Computed values

At the LAK on r²SCAN geometries level, an In atom (bonded to 6 O; 3.79 Å from the defect) at interstitial H (charge -1; as H on metal; nearest metals Zn at 1.7 Å, In at 1.8 Å, Ga at 2.8 Å, In at 3.3 Å and In at 3.4 Å) in a-InGaZnO (In:Ga:Zn = 4:1:1) (remark: such values missed their lab check, which had only other elements; a learned potential made the glass; usually not the lowest form at this charge; the sign means little, as η is near 1) shows a ¹¹⁵In NQCC (C_Q) of -144 MHz.

According to binary-encounter-Bethe (BEB) theory on G0W0 levels//ωB97X-D3(BJ), gaseous SiCl3(OAc) (name: (acetato)trichlorosilane) (remark: not checked against measurements) has a k_ion (Maxwellian electrons, k_BT = 2 eV) of 2.2e-16 m³/s, a k_ion (Maxwellian electrons, k_BT = 3 eV) of 2.5e-15 m³/s, a k_ion (Maxwellian electrons, k_BT = 5 eV) of 2e-14 m³/s and a k_ion (Maxwellian electrons, k_BT = 10 eV) of 1.2e-13 m³/s.

According to r²SCAN+rVV10, F diffusion in bulk Rh (remark: the same calculation in r2SCAN missed its lab check) has a ΔE_sub of F relative to the most stable F state there of 0.00 eV, an energy of the F–vacancy complex on Rh sites above the most stable F configuration there of 0.87 eV and an energy difference between interstitial F and the most stable state of F there of 1.47 eV.

At the RPBE on rescaled r²SCAN geometries level, a free-standing 1.06 nm thick (100) film of TiN (space group Fm-3m) (5 atomic layers, with 5.6 O atoms/nm² adsorbed in an ordered layer on the top face) (remark: not checked against measurements; partly reconstructed from the ideal cut) shows an E_ads per O atom (vs. ½ O2, negative = exothermic, ZPE excluded) of -2.42 eV.